DFT results

compound	case	method	remark	log K at 25 °C
the aqueous equilibrium [Sn(H2PO4)(OH)3(H2O)2] + H3PO4 ⇌ [Sn(H2PO4)2(OH)2(H2O)2] + H2O	ligand, in any protonation state: phosphate	r2SCAN-D4/SMD//B3LYP-D4 with 12 explicit outer waters	not checked against measurements, and ωB97M-V/SMD's mean absolute error on binding constants is 2.5 log units	0.5